Simulation summary

Task: estimate the MACE-MPA-0 (machine-learned potential) result for Fe2CoPdNi2 in C2/m.
Answer: lowest optical phonon frequency at Γ (imaginary shown as negative) 110.8 cm⁻¹

Q: What does vdW-DF-cx give for a (10-10) slab of La3Rh2In3 in P-62m (19.8-Å-thick slab) (remark: doubtful: it includes the strain energy of another functional's geometry)?
A: The surface energy γ is 1.3 J m⁻².

Task: estimate the HISS result for a (100) slab of EuAgSeF in P4/nmm (10.2-Å-thick slab).
Answer: ionization energy 4.1 eV

Q: What does HSE12s give for a (001) slab of Mg2BN2Br in C2/c (12.2-Å-thick slab)?
A: The calculated smallest direct gap is 4.356 eV.